Task: estimate the r2SCAN result for ZrTa2CoB6 (Amm2).
Answer: volume 10 Å³/atom